DFT results

At the HSE06-D3(BJ)//r2SCAN+rVV10 level, a neutral Se atom on As's site in clean GaAs(001)(2×4)-β2 (A = 2.55 nm² per surface cell) (remark: r2SCAN+rVV10 missed its lab check; the reference has a trapped carrier, so it depends on that one's depth) shows a surface segregation energy from layer 7 to the outermost layer, negative if favored of -0.66 eV and an E$_{seg}$ (layer 7 → layer 5), negative if favorable of -0.22 eV.